First-principles data

amorphous InGaZnO_x (In/Ga/Zn molar ratio 2/2/1), O atom (bonded to 2 In and 1 Ga; 3.80 Å from the defect) at interstitial H (charge -1; as H on metal; nearest metals Ga at 1.5 Å, Ga at 2.5 Å, In at 2.6 Å, In at 3.0 Å and In at 3.1 Å) | HSE06 on r2SCAN geometries (remark: such values missed their lab check; a learned potential made the glass; usually not the lowest form at this charge; includes a lasting rearrangement of the glass) | ¹⁷O QCC (C_Q): 5.09 MHz
CHCCCH2CHC adsorbed on Rh(211) | rev-vdW-DF2 | net Bader charge of the adsorbate: -0.78 e | work-function difference between the surface with and without the adsorbate, one adsorbate per 1.07 nm²: -0.58 eV | largest harmonic frequency of the adsorbed species: 3047 cm^-1